Crystal; Case; Theory; Remark; Result
a-InGaZnO (In:Ga:Zn = 2:3:1); "In atom (bonded to 5 O; to 6 O without the defect; 2.54 Å from the defect) at an O vacancy (charge +2; the missing O was bonded to 1 In, 2 Ga and 1 Zn; nearest metals Zn at 2.2 Å, Ga at 2.3 Å, Ga at 2.3 Å, In at 2.5 Å and Ga at 3.3 Å)"; r2SCAN; "such values missed their lab check, which had only other elements; a learned potential made the glass; includes a lasting rearrangement of the glass"; "C_Q (e²qQ/h) of ¹¹⁵In 259 MHz; quadrupolar asymmetry parameter η_Q 0.65"
a-In-Ga-O (cation ratio In:Ga = 2:1); "In atom (bonded to 5 O; to 6 O without the defect; 2.58 Å from the defect) at an O vacancy holding one H (charge +1; as H on metal; the missing O was bonded to 4 In; nearest metals In at 2.2 Å, In at 2.2 Å, In at 2.4 Å, In at 2.6 Å and In at 3.6 Å)"; r2SCAN; "such values missed their lab check, which had only other elements; a learned potential made the glass"; "C_Q (e²qQ/h) of ¹¹⁵In -250 MHz; quadrupolar asymmetry parameter η_Q 0.67"
amorphous In-Zn oxide (In:Zn = 5:1); "In atom (bonded to 6 O; 2.53 Å from the defect) at interstitial H (charge +1; as a hydroxyl; nearest metals Zn at 2.3 Å, Zn at 2.3 Å, In at 2.5 Å, In at 2.6 Å and In at 2.7 Å)"; LAK on r²SCAN geometries; "such values missed their lab check, which had only other elements; a learned potential made the glass"; C_Q (e²qQ/h) of ¹¹⁵In -275 MHz
a-InGaZnO (In:Ga:Zn = 4:1:1); In atom (bonded to 6 O at 2.13 to 2.30 Å), defect-free quenched configuration #7; LAK on r²SCAN geometries; "such values missed their lab check, which had only other elements; a learned potential made the glass"; C_Q (e²qQ/h) of ¹¹⁵In 140 MHz
a-In-Ga-O (cation ratio In:Ga = 3:1); "In atom (bonded to 5 O; 3.55 Å from the defect) at interstitial H (charge -1; as a hydroxyl; nearest metals In at 2.5 Å, In at 2.6 Å, In at 2.8 Å, In at 3.0 Å and In at 3.3 Å)"; LAK on r²SCAN geometries; "such values missed their lab check, which had only other elements; a learned potential made the glass; it may ionize in a larger cell; metals trap two of the electrons, and in HSE06 such forms are almost never as stable as charge +1"; C_Q (e²qQ/h) of ¹¹⁵In -251 MHz